First-principles data

tetragonal Cu2MgTiS4 (space group No. 121)
functional: DFT-r2SCAN
field gradient Vzz (Cu): -0.72 ×10²¹ V/m²
field gradient's asymmetry (Cu): 0.00
quadrupole coupling size (Cu): 3.85 MHz
highest NQR line (Cu): 1.92 MHz
field gradient Vzz (Mg): 0.49 ×10²¹ V/m²
field gradient's asymmetry (Mg): 0.00

orthorhombic Sc2Ag4Zn5 (space group No. 69)
functional: DFT-r2SCAN
field gradient Vzz (Sc): 3.14 ×10²¹ V/m²
field gradient's asymmetry (Sc): 0.17
quadrupole coupling size (Sc): 16.7 MHz
highest NQR line (Sc): 3.57 MHz
field gradient Vzz (Ag): -2.91 ×10²¹ V/m²
field gradient's asymmetry (Ag): 0.91

monoclinic PbGa2ZrCl8 (space group No. 10)
functional: r2SCAN+rVV10
field gradient Vzz (Pb): 15.2 ×10²¹ V/m²
field gradient's asymmetry (Pb): 0.83
field gradient Vzz (Ga): 4.31 ×10²¹ V/m²
field gradient's asymmetry (Ga): 0.45
quadrupole coupling size (Ga): 17.8 MHz
highest NQR line (Ga): 9.21 MHz

rhombohedral HfTiAs2 (space group No. 160)
functional: DFT-r2SCAN
field gradient Vzz (Hf): -4.15 ×10²¹ V/m²
field gradient's asymmetry (Hf): 0.00
quadrupole coupling size (Hf): 338 MHz
highest NQR line (Hf): 72.4 MHz
field gradient Vzz (Ti): -1.50 ×10²¹ V/m²
field gradient's asymmetry (Ti): 0.00

Ti5Ta (space group Cm)
functional: DFT-r2SCAN
field gradient Vzz (Ta): 13.0 ×10²¹ V/m²
field gradient's asymmetry (Ta): 0.52
quadrupole coupling size (Ta): 997 MHz
highest NQR line (Ta): 208 MHz

orthorhombic Sr2Zn5Ge (space group No. 63)
functional: DFT-r2SCAN
field gradient Vzz (Ge): -5.84 ×10²¹ V/m²
field gradient's asymmetry (Ge): 0.05
quadrupole coupling size (Ge): 27.7 MHz
highest NQR line (Ge): 4.61 MHz

tetragonal Zr8Cu (space group No. 139)
functional: DFT-r2SCAN
field gradient Vzz (Cu): -0.10 ×10²¹ V/m²
field gradient's asymmetry (Cu): 0.00
quadrupole coupling size (Cu): 0.550 MHz
highest NQR line (Cu): 0.275 MHz

orthorhombic Tl2HgCl3F (space group No. 71)
functional: r2SCAN+rVV10
field gradient Vzz (Tl): -5.48 ×10²¹ V/m²
field gradient's asymmetry (Tl): 0.56
field gradient Vzz (F): 12.7 ×10²¹ V/m²
field gradient's asymmetry (F): 0.06